Calculated properties

* rhombohedral NbAl2C2 (space group R-3m, #166): HSE06 hybrid DFT B0 182 GPa
* orthorhombic CdZn2Te3 (space group C222_1, #20): PET-OMat-S (machine-learned potential) B0 40 GPa
* monoclinic HgIn2TeSe3 (space group Cm, #8): PET-OMAD-S (machine-learned potential) B0 32 GPa
* cubic perovskite BaNbO3 (space group Pm-3m, #221), P = 10 GPa: PET-OMAD-S (machine-learned potential) B0 224 GPa
* monoclinic Zr2PSeS (space group P2/m, #10): optPBE-vdW B0 42 GPa
* tetragonal K2GaH5 (space group P4/mmm, #123): HISS B0 22 GPa
* cubic Ag3VTe4 (space group P-43m, #215): AM05 B0 21 GPa
* In2GaNSb2 (space group P-4m2): PET-OMat-S (machine-learned potential) B0 54 GPa
* La2Pt (space group I4/mcm): HSEsol B0 60 GPa
* rhombohedral ordered Cd0.75Mg0.25S0.5Te0.5 (space group R3m, #160): DFT (PBEsol) B0 47 GPa
* Ba2NiPt2 (space group P-3m1): DFT (PBEsol) B0 26 GPa
* tetragonal Ca4PbO5 (space group I4/m, #87): SevenNet-l3i5 (machine-learned potential) B0 95 GPa
* CuSbTe (space group Pnma): PET-OMAD-S (machine-learned potential) B0 50 GPa
* orthorhombic ordered Ga0.75In0.25P0.75Sb0.25 (space group Amm2, #38): DFT (PBEsol) B0 70 GPa
* tetragonal Pd3Cd2 (space group I4/mmm, #139): DFT (PBEsol) B0 148 GPa
* W4Ru (space group I4/mmm): MACE-MPA-0 (machine-learned potential) B0 297 GPa
* cubic ordered NbRhSb0.25P0.75 (space group P-43m, #215): MACE-MPA-0 (machine-learned potential) B0 176 GPa
* rhombohedral Ba4MgTe5 (space group R-3m, #166): PET-OMAD-S+D3(BJ) (machine-learned potential) B0 38 GPa
* orthorhombic Sr2IrGe (space group Amm2, #38): DFT (PBEsol) B0 46 GPa
* monoclinic ordered Zr1.5Ti0.5PTe2 (space group Pm, #6): rVV10 B0 46 GPa
* HfZrMoPd (space group P4mm): SevenNet-0 (machine-learned potential) (remark: doubtful: it relaxed to a cell whose proportions differ from the given one's by over 8%) B0 165 GPa
* monoclinic Y4ZrSc3P4 (space group C2/m, #12): MACE-MPA-0 (machine-learned potential) B0 84 GPa
* B1 InP: DFT (PBEsol) B0 85 GPa; vs lab value: bulk modulus = 130 GPa (6-coordinate, high-pressure phase)
* hexagonal ZrNi2Sn (space group P6_3/mmc, #194): MACE-MPA-0 (machine-learned potential) B0 162 GPa
* Nb7Pt (space group P4/mmm): MACE-MPA-0 (machine-learned potential) B0 201 GPa
* triclinic Sb2OSeS (space group P1, #1): DFT-LDA B0 34 GPa
* tetragonal RuCuAl4 (space group P4/mcc, #124): PET-MAD-S 1.6 (machine-learned potential) (remark: doubtful) B0 115 GPa
* SrCaAuP (space group F-43m): BEEF-vdW B0 45 GPa
* tetragonal CaAuCd3 (space group I4mm, #107): DFT (PBEsol) B0 57 GPa
* tetragonal Mg2YSnN (space group P4/mmm, #123): PET-OMat-S (machine-learned potential) B0 81 GPa
* hexagonal ordered Cs0.5Rb0.5LaO2 (space group P-6m2, #187): DFT (PBEsol) B0 71 GPa
* tetragonal KSr2NSe (space group P4/mmm, #123): DFT (PBEsol) B0 40 GPa